DFT results

rVV10 run on Sn2BiSbS5 [R3m] finished: ΔHf = -0.47 eV per atom
HSE06 run on Sc4AlC2Sb [P-6m2] (remark: doubtful: it includes the strain energy of another functional's geometry) finished: ΔHf = -0.74 eV per atom